## Al$_2$CoIr, thin (110)-oriented layer, ~10 Å thick
LDA results
work function: 5.0 eV

## tetragonal PtSi (platinum monosilicide) (I4/mcm), (110) face, thickness t = 11.6 Å
HSE results
work function: 4.3 eV
lab value: PtSi (Pnma): work function 5.4 eV (300 K)

## CuAg$_8$, thin (100)-oriented layer, approximately 9 Å thick, {731} in cubic notation, with palladium replacing the outermost silver
BEEF-vdW results
work function: 4.7 eV

## tetragonal RuMo$_2$Ti$_2$ (I4/mmm), (110) face, thickness t = 8.7 Å
HSE12s results
work function: 4.5 eV

## WTaSi, thin (010)-oriented layer, thickness ≈ 9 Å, indexed as {100} in the underlying tetragonal cell
LDA results
work function: 4.3 eV

## cubic Bi$_2$Ni (Pa$\bar{3}$), (110) face, thickness t = 9.2 Å
r²SCAN results
work function: 4.1 eV

## tetragonal YLa$_2$Mg (P4mm), (110) face, thickness t = 5.2 Å
GGA-PBEsol results
work function: 3.1 eV

## orthorhombic Co$_2$RhSc$_3$Ge$_3$ (Amm2), (010) face, thickness t = 5.5 Å
GGA-PBEsol results
work function: 3.6 eV

## monoclinic Zn$_2$Pt$_2$Ti (C2/m), (001) face, thickness t = 8.8 Å
BEEF-vdW results
work function: 4.8 eV

## tetragonal AuPt$_5$ (P4/mmm), (110) face, thickness t = 3.9 Å
r2SCAN+SOC results
work function: 5.7 eV

## hexagonal CrGe (chromium monogermanide) (P6/mmm), (10$\bar{1}$0) face, thickness t = 5.7 Å
GGA-PBEsol results
remark: doubtful
work function: 4.4 eV

## PtPd4Bi, (010) film, about 8 Å thick (on the ordered crystal's own axes), with Au for the outermost Pd
r²SCAN results
work function: 5.1 eV

## PtNi3Al4 (I4/mmm), (100) surface, 8.2 Å film
r²SCAN results
work function: 4.8 eV

## tetragonal SnAu$_4$Y (P4/mmm), (101) face, thickness t = 13.5 Å
GGA-PBEsol results
work function: 4.6 eV

## tetragonal ZnCrTi$_2$ (P4/mmm), (110) face, thickness t = 10.8 Å
r2SCAN+rVV10 results
work function: 4.6 eV

## tetragonal PdFeZr$_2$ (P4/mmm), (110) face, thickness t = 9.0 Å
r²SCAN results
work function: 3.8 eV

## tetragonal MoW$_2$ZrN$_2$ (P4mm), (110) face, thickness t = 6.4 Å
GGA-PBEsol results
work function: 4.0 eV

## Pd$_3$Te, thin (110)-oriented layer, roughly 14 Å in thickness, outermost Pd sites occupied by Zr
MS-B86bl results
remark: doubtful: the cells may differ in a second way, such as a distortion that only some of them made, so their differences needn't come from the stated change
work function: 4.4 eV

## NbZr$_3$Hf, thin (010)-oriented layer, slab thickness of about 14 Å, indexed in the ordered cell, Zr atoms nearest the surface replaced with Ti
GGA-PBEsol results
work function: 3.9 eV

## orthorhombic ordered Hf$_{0.25}$Ti$_{1.75}$N (Imm2), (010) face, thickness t = 3.5 Å
HISS results
work function: 3.7 eV

## MnNi2Zn (I4/mmm), (100) surface, 7.5 Å film
HSE results
work function: 4.3 eV

## Zn$_5$Cu$_4$Pd, thin (110)-oriented layer, ~8 Å thick
WC results
work function: 4.5 eV

## monoclinic Zr$_5$ScN$_6$ (C2/m), (010) face, thickness t = 14.5 Å
GGA-PBEsol results
work function: 2.7 eV

## tetragonal GaRu$_2$W (P4/mmm), (110) face, thickness t = 8.4 Å
r2SCAN+SOC results
work function: 4.9 eV

## monoclinic ReMoS$_3$Te (Pm), nanosheet, 3L
LDA results
remark: doubtful
work function: 4.1 eV

## monoclinic InCuAu$_3$ (P2$_1$/c), (001) face, thickness t = 8.3 Å
LDA results
work function: 4.8 eV

## hexagonal HgPdLa (P$\bar{6}$2m), (10$\bar{1}$0) face, thickness t = 13.4 Å
rev-vdW-DF2 results
work function: 3.3 eV

## hexagonal Ga$_3$PdLa$_3$Ge$_2$ (P$\bar{6}$2m), (10$\bar{1}$0) face, thickness t = 18.8 Å
HSE results
work function: 2.5 eV

## tetragonal FePdOTe (P4/nmm), (100) face, thickness t = 5.8 Å
rMS-RPBEl results
work function: 4.2 eV

## ZnHf$_2$C, thin (10$\bar{1}$0)-oriented layer, slab thickness of about 8 Å, indexed in the ordered cell, Zn atoms nearest the surface replaced with Sn
HSE results
work function: 4.0 eV

## Sc4PtIn3 (P4/mmm), (110) surface, 6.8 Å film
BEEF-vdW results
work function: 4.0 eV

## tetragonal Nb$_2$HfSi$_2$ (P4/mbm), (100) face, thickness t = 13.6 Å
HSE results
work function: 4.1 eV